compound  space group  functional  volume [Å³ per atom]
Na3Sc2PaS6  C2/m  r2SCAN  21.2
Ag2SeF6  C2/m  r2SCAN  14.6
LiY(CN2)2  Pbcn  r2SCAN  13.1
RhIr2Cu  P4mm  r2SCAN  13.5